First-principles data

tungsten iron phosphide (WFeP) (P-62m) by r2SCAN => net magnetic moment 0.00 μB per atom
MnInO5B (P2_1/c) by r²SCAN+U (remark: the magnetic order is undecided) => net magnetic moment 0.38 μB per atom
MgBe2S3 (Cc) by r2SCAN => net magnetic moment 0.00 μB per atom
HgSb2 (I4122) by r²SCAN+D4 => net magnetic moment 0.00 μB per atom
yttrium cobalt tin oxide (Y2CoSnO6) (Ibca) by r²SCAN+U+rVV10 => net magnetic moment 0.00 μB per atom
CuVO3 (R3c) by r²SCAN+U+rVV10 => net magnetic moment 0.00 μB per atom
Ni2CrO5 (I41/amd) by r²SCAN+U => net magnetic moment 0.00 μB per atom
scandium iridium telluride (ScIrTe) (F-43m) by r2SCAN => net magnetic moment 0.00 μB per atom
Mg3MnScN4 (P21/m) by HSE06 => net magnetic moment 0.00 μB per atom
tantalum selenide (Ta2Se3) (P2_1/m) by r²SCAN+rVV10 => net magnetic moment 0.00 μB per atom
Ni-Bi compound Ni2Bi (Cmcm) by r²SCAN+rVV10 (remark: the magnetic order is undecided) => net magnetic moment 0.20 μB per atom
zirconium carbide (Zr4C3) (I4_1/acd) by r2SCAN => net magnetic moment 0.00 μB per atom
silver manganese iron oxide (AgMnFeO4) (P2/m) by r²SCAN+U (remark: the magnetic order is undecided) => net magnetic moment 0.29 μB per atom
tungsten boride (WB6) (R-3m) by r2SCAN => net magnetic moment 0.00 μB per atom
SnBa2GeO6 (Pnma) by r2SCAN => net magnetic moment 0.00 μB per atom
In23C40F37 (P1) by r²SCAN+rVV10 => net magnetic moment 0.00 μB per atom